Simulation summary

Calculations on K3TbDy2O6 [C2/m] with HSE (remark: 4f levels left out) yield a calculated band gap of 5.51 eV. Calculations on HgAs2 [P-3m1] with HSE yield a calculated band gap of 0.38 eV. Calculations on HfTiCo2Bi2 [Pm] with HSE yield a calculated band gap of 1.17 eV. Calculations on Ir2HfGa [I4/mmm] with r²SCAN yield a calculated band gap of 0.00 eV. Calculations on Hg2ZnTe3 [Cc] with HSE yield a calculated band gap of 0.66 eV. Calculations on RaAg2SiS4 [I222] with r²SCAN yield a calculated band gap of 1.44 eV. Calculations on Li6OsO6 [R-3] with HSE yield a calculated band gap of 1.45 eV. With HSE, we obtain for NaFe3V3O12 [P1] a calculated band gap of 1.04 eV.